Computed values

Calculations on Sr₂ZrNbO₆ (space group #123) with PET-OMat-S (machine-learned potential) yield a min. optical phonon freq. at Γ (imag. as negative) of -125.1 cm⁻¹.